Calculated properties

1. orthorhombic VRuPtAu in Pmmm, +1.5% biaxial strain in the (100) plane: r2SCAN (remark: doubtful) mean atomic volume 15 Å³ per atom
2. orthorhombic NbV3Ni8 in Immm: r2SCAN mean atomic volume 12 Å³ per atom
3. triclinic Ag2InGaSeTe3 in P1: optPBE-vdW mean atomic volume 32 Å³ per atom
4. orthorhombic Lu3GaO6 in Cmc21, at 12 GPa: r2SCAN mean atomic volume 12 Å³ per atom
5. Ag2SiS3 in Cc, -1% uniaxial strain along [010]: PBEsol mean atomic volume 20 Å³ per atom
6. trigonal Zr2S in P-3m1: GFN1-xTB (tight binding) mean atomic volume 25 Å³ per atom
7. orthorhombic CsRbTe2 in Pmc21: LDA (remark: doubtful: it relaxed to a cell whose proportions differ from the given one's by over 8%) mean atomic volume 38 Å³ per atom
8. tetragonal Ca2MgNBi in P4/mmm: LDA mean atomic volume 20 Å³ per atom